Q: What does DFT (PBE) give for Nb4P4Se3S (C2) (remark: doubtful: it includes the strain energy of another functional's geometry)?
A: The NbPSe–NbPS mixing energy (Immm endmembers as reference) is 7.102 meV/atom.

Task: estimate the DFT (PBE) result for Nb2P2SeS (Imm2) (remark: doubtful: it includes the strain energy of another functional's geometry).
Answer: NbPSe–NbPS mixing energy (Immm endmembers as reference) 15.23 meV/atom